formula, space group, theory, result
LiTlCaO3, P21/m, r2SCAN with spin–orbit coupling, spin splitting of the valence band 0.00 meV; valence-band spin-splitting strength αv 0.00 eV Å; SOC-induced conduction-band spin splitting 0.00 meV; conduction-band spin-splitting constant α 0.00 eV Å
KSiF6, R-3m, r²SCAN, E_f -2.9 eV/atom
Mn2Pd2Au5, Cc, r²SCAN, E_f -0.3 eV/atom
ScPSe2S2, P-1, r2SCAN+rVV10 shifted to the HSE06 gap, calculated E_onset − Eg 0.21 eV; direct absorption onset at α = 10 μm⁻¹ 3.31 eV; direct-transition absorption coefficient α(589 nm) 0.00 per μm; ideal solar cell efficiency for a 0.5 μm thick absorber with direct absorption only 12.3 %